[r2SCAN meta-GGA] Mg3Y3Zn2Al (P-62m): volume = 23.1 Å³ per atom
[r2SCAN+rVV10] MnFe2Ni (P3m1), (11-20) surface, 7.3 Å film: work function = 4.03 eV
[DFT (PBEsol)] Zr5Ge3 (Fmmm), silicon-on-germanium substitution (Si_Ge) (9-fold site), on 1 of 12 sublattice sites: substitution energy = -0.16 eV
[r2SCAN+rVV10] GaNi2S3 (Cc), (010) slab, 10.8 Å slab: density of states within about 0.2 eV of the Fermi level = 0.698 states/eV per atom
[HSE06 hybrid DFT] Mg5Pt3 (I4/mcm), (101) surface, 11.7 Å film: calculated band gap = 0.00 eV
[r2SCAN meta-GGA] CuBaBSe3 (C2/m), (100) slab, 5.1 Å slab: calculated smallest direct gap = 1.246 eV
[rMS-RPBEl] Mo3NbS2Se6 (P3m1), neutral molybdenum interstitial (Mo_i), simulation box of 36 atoms: density of states within about 0.4 eV of the Fermi level = 0.250 states/eV per atom
[HSE06 hybrid DFT] BiMnCa2O6 (C2/m), (010) slab, 8.3 Å slab (remark: not the ground state): net moment = 0.27 μB per atom
[DFT (PBEsol)] Pt3RhSb8 (R-3): shear modulus (Hill average) = 50.43 GPa, Young's modulus (Hill average) = 133.0 GPa, elastic constant C11 = 187.3 GPa, elastic constant C12 = 83.36 GPa, elastic constant C13 = 97.53 GPa, elastic constant C33 = 168.7 GPa
[DFT (PBEsol)] Ga5Sc3N8 (I-4m2): static permittivity = 11.9
[HSE06 hybrid DFT] 1T-HfS2, ruthenium-on-hafnium substitution (Ru_Hf), on 1 of 9 sublattice sites: calculated widest gap near the Fermi level = 0.699 eV, calculated gap between filled and empty levels = 0.579 eV, net spin moment of the cell = 2 μB, largest spin moment on one atom = 1.538 μB [experiment: undoped HfS2 (P-3m1): band gap = 1.96 eV]
[MS1] ZnHf4GeC2 (P-6m2), tantalum-on-hafnium substitution (Ta_Hf) (site 2 of 2), on 1 of 16 sublattice sites: density of states within about 0.4 eV of the Fermi level = 0.383 states/eV per atom
[DFT (PBEsol)] La5NS4 (R-3m): density of states within about 0.2 eV of the Fermi level = 0.476 states/eV per atom, shear modulus (Hill average) = 45.85 GPa, Young's modulus (Hill average) = 118.7 GPa, elastic constant C11 = 148.4 GPa, elastic constant C12 = 58.38 GPa, elastic constant C13 = 78.31 GPa
[mBEEF] SnCd2O4 (C2/m), (100) slab, 10.0 Å slab (remark: doubtful: it includes the strain energy of another functional's geometry): surface energy = 0.60 J/m²
[r2SCAN meta-GGA] Nb3S4 (P6_3/m), nickel-on-niobium substitution (Ni_Nb), on 1 of 12 sublattice sites: lattice constant a = 9.634 Å, lattice constant c = 3.403 Å, mean distance from the doped site to its 8 nearest neighbours = 2.627 Å, change in volume per atom = 0.766 %
[HSEsol] Al3Zn2Y3 (Cmcm), (010) slab, 10.5 Å slab: density of states within about 0.2 eV of the Fermi level = 0.394 states/eV per atom